Calculated properties

PBEsol run on barium indium oxide (space group C2/c, #15), neutral point defect V(In), 36 atoms per supercell, pure elements as reference finished: defect formation energy = 6.8 eV
LDA run on half-Heusler CuMgSb, neutral point defect Cuᵢ, 24 atoms per supercell, pure elements as reference (remark: doubtful: it includes the strain energy of another functional's geometry) finished: defect formation energy = 1.5 eV
rMS-RPBEl run on FeCo2S4 (space group I41/amd), neutral Fe-on-Co antisite, 28-atom cell, from the pure elements (remark: doubtful: it includes the strain energy of another functional's geometry) finished: defect formation energy = 0.4 eV
r2SCAN run on Li₂RbF₃ (space group I4/mmm, #139), neutral point defect V(Li), 30 atoms per supercell, pure elements as reference finished: defect formation energy = 6.8 eV
HSE06 run on Zn₃Hg₂Se₂Te₃ (space group Cm, #8), neutral point defect Hg(Zn) (site 3 of 3), 30 atoms per supercell, pure elements as reference finished: defect formation energy = 0.9 eV
LDA run on GaNiRuMg (space group F4̄3m, #216), neutral point defect Ni(Ga), 32 atoms per supercell, pure elements as reference (remark: doubtful: it includes the strain energy of another functional's geometry) finished: defect formation energy = 2.0 eV
r2SCAN run on Cr₃WHf₂ (space group R3̄m, #166), neutral point defect V(Cr), 24 atoms per supercell, pure elements as reference finished: defect formation energy = 3.6 eV
SevenNet-0 (machine-learned potential) run on ZnPd₂CoSc₄ (space group R3̄m, #166), neutral point defect V(Co), 32 atoms per supercell, pure elements as reference finished: defect formation energy = 0.8 eV
PET-OMat-S (machine-learned potential) run on Pd₃IrNb₄Si₄ (space group Pm, #6), neutral point defect Cᵢ, 24 atoms per supercell, pure elements as reference finished: defect formation energy = 2.0 eV
PET-OMAD-S (machine-learned potential) run on Pd3Sb2S2 (space group I213), neutral B interstitial, 28-atom cell, from the pure elements finished: defect formation energy = 1.5 eV
PBEsol run on Au₄YCa₃ (space group Im3̄m, #229), neutral point defect Oᵢ, 32 atoms per supercell, pure elements as reference finished: defect formation energy = -3.3 eV
PBEsol run on Ga₃Ag₄MgSr₂ (space group P4̄m2, #115), neutral point defect Gaᵢ, 30 atoms per supercell, pure elements as reference finished: defect formation energy = 0.9 eV
PBEsol run on TlLiSSe (space group I2₁2₁2₁, #24), neutral point defect S(Se), 32 atoms per supercell, pure elements as reference finished: defect formation energy = -0.1 eV
BEEF-vdW run on VMo2 (space group I4/mmm), neutral H interstitial, 27-atom cell, Mo-rich (remark: doubtful: it includes the strain energy of another functional's geometry) finished: defect formation energy = 0.4 eV
LDA run on KSb₄F₁₃ (space group I4̄, #82), neutral point defect V(F) (site 4 of 4), 36 atoms per supercell, pure elements as reference (remark: doubtful: it includes the strain energy of another functional's geometry) finished: defect formation energy = 4.5 eV
r2SCAN+SOC run on AuGa2Se4 (space group P-42m), neutral Ga vacancy, 28-atom cell, from the pure elements (remark: doubtful: it includes the strain energy of another functional's geometry) finished: defect formation energy = 2.6 eV